Simulation summary

MoNi2 (space group I4/mmm) | PBEsol | lowest optical phonon at the zone centre (negative if imaginary): 172.2 cm⁻¹
ε-InSe (space group P-6m2), point defect Co_In (site 2 of 2), 1 in 16 | rVV10 | net spin moment of the cell: 2 μB | largest spin moment on one atom: 1.827 μB
Ge5Sn3 (space group Pmm2), point defect Al_Sn (site 1 of 3), 1 in 12 | MACE-MPA-0 (machine-learned potential) | substitution energy: -0.04 eV
CdHg2Se5Zn2 (space group Imm2), (100)-oriented surface, 8.3 Å film | HSE06 | surface energy: 0.24 J/m2
As2W (space group C2/m), point defect Hf_W, 1 in 12 | AM05 (remark: doubtful: it includes the strain energy of another functional's geometry) | substitution energy: -1.80 eV
TaW4Ir5 (space group P4/mmm), (110) surface, 7.8 Å film | PBEsol | work function: 4.88 eV
greenockite (CdS), point defect Ni_Cd, 1 in 18 | LDA | theoretical gap between filled and empty levels: 0.000 eV
Al2MgO4 spinel (space group Fd-3m), point defect In_Al, 1 in 16 | LC-ωPBE | theoretical widest gap near the Fermi level: 12.19 eV | theoretical gap between filled and empty levels: 12.19 eV
NiSiZr (space group P63mc), (11-20)-oriented surface, 4.0 Å film | LDA (remark: doubtful: it includes the strain energy of another functional's geometry) | surface energy: 2.54 J/m2
GaInSTe, neutral point defect v_Te in a sheet, 36-atom cell | SOGGA (remark: doubtful) | electron affinity: 5.02 eV
BaBi2F12 (space group P-1), ultrathin sheet, 1 layer | HISS | theoretical smallest direct gap: 6.193 eV
Hg3Te5Zn2 (space group R3m) | PBEsol (remark: without LO-TO splitting) | highest zone-center phonon: 184 cm-1
Ba4Bi3FeO12 (space group Im-3m) | r2SCAN | lattice constant a: 8.507 Å
MgTe, (010)-oriented film, about 14 Å thick, with Se for the outermost Te | rMGGAC | ionization potential: 6.14 eV
Mg2HfSnO6 (space group R3), V substituting for Hf, 1 in 4 | HSE06 (remark: doubtful: it includes the strain energy of another functional's geometry) | substitution energy: 3.59 eV
Co2Ga8Mn (space group Cmmm) | r2SCAN (remark: doubtful: it includes the strain energy of another functional's geometry) | formation energy: -0.14 eV/atom
zinc-blende InSb (space group F-43m), Na substituting for In, 1 in 16 | r2SCAN (remark: doubtful) | substitution energy: 1.13 eV
MnNiSe4 (space group C2/m) | rev-vdW-DF2 | volume: 19.0 Å³/atom
BrO2U (space group Cmcm), ultrathin sheet, 1 layer | HSE06+D3(BJ) | electron affinity: 5.38 eV
AgLi5O4 (space group C2/m) | mBJ | onset of strong absorption (10 per μm): 2.968 eV | reflectance at 589 nm: 13.39 % | refractive index at 589 nm: 2.154 | extinction coefficient at 589 nm: 0.000 | refractive index at 193 nm: 1.438 | extinction coefficient at 193 nm: 0.055
CoO2Pt delafossite, point defect Lu_Pt, 1 in 7 | LDA | density of states within about 0.4 eV of the Fermi level: 0.318 states/eV per atom
Al2LiSc2 (space group P4/mbm) | PBEsol | volume: 19.8 Å³/atom
β-BeO | PBEsol | median energy of the optical transitions: 13.66 eV
Pd4SSe2Te5 (space group P1) | rVV10 | mean distance from Te to its nearest neighbour: 2.677 Å